DFT results

CeCr4Se8 [R-3m] by r²SCAN => volume 24 Å³ per atom
NbPd₉Zn₂ [P4/mmm] by r²SCAN => interband ε2 (0.5 eV) 63, interband ε2 (0.75 eV) 45, interband ε2 (1 eV) 36, interband ε2 (1.25 eV) 31, interband ε2 (1.5 eV) 37, interband ε2 (2 eV) 36
Sr4Pd2Pt [R-3m] by r²SCAN => resistivity times mean free path along worst axis 35.9 ×10⁻¹⁶ Ω m², spin polarisation of current 29 %
NaEuPd₄ [F4̄3m] by r²SCAN => unscreened plasma energy of free electrons 3.21 eV, lowest plasmon 9.09 eV, plasmonic quality −ε1/ε2 at 633 nm 0.21, sunlight absorbed by an opaque piece 41 %, daylight through a 10 nm film 27 %, mean interband ε2 from 800 to 2500 nm 35
C₂₄H₂₄CuN₆O₈S₂ [P1̄] by HSE => calculated band gap 2.4 eV
FeScF6 [Fm-3m] by r²SCAN+U => mean Bader basin volume (Fe) 7.2 Å³, mean Bader basin volume (Sc) 8.2 Å³, mean Bader basin volume (F) 16.0 Å³
Co3Ni4Ir2 [C2/m] by r²SCAN => plasma frequency 4.47 eV, rms Fermi velocity 3.39 ×10⁵ m/s, resistivity times mean free path 10.8 ×10⁻¹⁶ Ω m², lowest plasma frequency 4.31 eV, highest plasma frequency 4.65 eV, resistivity times mean free path along best axis 10.1 ×10⁻¹⁶ Ω m²
NdMo6S8 [R-3] by r²SCAN => states at the Fermi level per eV per atom of its element (Nd 5d) 0.15, states at the Fermi level per eV per atom of its element (Mo 4d) 0.68, states at the Fermi level per eV per atom of its element (S 3p) 0.18
Mg2Pd3In2 [R-3m] by r²SCAN => reflectance (450 nm) 47 %, reflectance (550 nm) 69 %, reflectance (633 nm) 77 %, reflectance (650 nm) 78 %
Zr₃Rh₂Cu [P4/mmm] by r²SCAN => electrons per atom (filled shells, Zr 4d) 3.0, band centre from the Fermi level (filled shells, Zr 4d) -2.63 eV, electrons per atom (filled shells, Rh 4d) 8.3, band centre from the Fermi level (filled shells, Rh 4d) -3.25 eV, electrons per atom (filled shells, Cu 3d) 9.6, band centre from the Fermi level (filled shells, Cu 3d) -3.30 eV
NaPbIn₂I₆ [R3] by r²SCAN+rVV10 => electrons per atom (filled shells, Pb 6s) 2.0, band centre from the Fermi level (filled shells, Pb 6s) -8.25 eV, electrons per atom (filled shells, Pb 6p) 1.6, electrons per atom (filled shells, In 5s) 1.7, band centre from the Fermi level (filled shells, In 5s) -3.71 eV, electrons per atom (filled shells, In 5p) 1.3
NiAu3 [P4/mmm] by r²SCAN => resistivity times mean free path along worst axis 41.1 ×10⁻¹⁶ Ω m²
C₁₁H₁₂ClFN₂O₂ [P1̄] by HSE => calculated band gap 3.9 eV
MgMn₃Se₄ [Pmn2₁] by r²SCAN+rVV10 shifted to the HSE06 gap => refractive index at 589 nm (along a) 2.44, refractive index at 589 nm (along b) 2.46, refractive index at 589 nm (along c) 2.46
Mg₂RuIn [Imm2] by r²SCAN => volume 18 Å³ per atom
Ag₂MnP₂S₆ [C2/c] by r²SCAN+rVV10 => field gradient Vzz (P) -0.87 ×10²¹ V/m², field gradient's asymmetry (P) 0.28